{"compound": "β-Si3N4(0001) with 6.0 NH2 and 6.0 NH per nm²", "system": "band of the antisymmetric N-H stretch of weakly hydrogen-bonded NH2 bonded to Si (one mode per cell) at the reacting site after the step N-H* + SiMe3Cl → N-SiMe3* + HCl, 1.5 nm² cell", "method": "DFT-PBEsol", "remark": "not checked against measurements; the product may have lower forms", "out-of-plane IR intensity per cell [km/mol]": 22}
{"compound": "single aluminum atom on the (111) face of iridium", "method": "DFT-PBEsol", "remark": "the same calculation in r2SCAN+rVV10 missed its lab check on metal adatoms", "Eb of the adatom relative to the free atom (negative = bound) [eV]": -4.709}
{"compound": "substitutional N at the O site in amorphous InGaZnO₄ quenched at 270 K/ps", "system": "at an O site originally bonded to Ga at 1.83 Å, Ga at 1.99 Å, In at 2.21 Å, In at 2.45 Å", "method": "DD-PBE0", "remark": "a learned potential made the glass; not checked against measurements, and a related check on crystals missed; a single hole may be bound too weakly; one site in one model; may include the glass's own relaxation", "donor ionization energy (1+/0) [eV]": 1.46, "charge-state transition level (0/1-) under the CBM [eV]": 1.51, "charge-state transition level (1+/0) referenced to the VBM [eV]": 1.84, "acceptor ionization energy (0/1-) [eV]": 1.79}
{"compound": "Al3Hf", "space_group": "I4/mmm", "system": "Cl on Al's site, the 2b Al site, D022 structure", "method": "PBEsol + defect scattering theory", "remark": "not checked against measurements", "average residual resistivity per at.% over crystal directions, dilute limit [μΩ cm per at.%]": 20.0}